Within DFT-r2SCAN, niobium(II) oxide (P4/m) is found to have a density of 6.58 g cm⁻³, an E_compound − E_competing phases of 272 meV/atom, an atomization energy per atom of 6.58 eV per atom and a density of states at the Fermi level of 0.37 per eV per atom. In experiments on NbO (Pm-3m), the cohesive energy is 7.3 eV per atom (heat of atomization of crystalline solid). In experiments on NbO (cubic, Pm-3m), the density is 7.3 g/cm³ (theoretical density).
Within DFT-r2SCAN, La4RhH8 (Pm-3m) is found to have a density of 5.65 g cm⁻³, an E_compound − E_competing phases of 144 meV/atom, an atomization energy per atom of 3.65 eV per atom and a density of states at the Fermi level of 0.27 per eV per atom.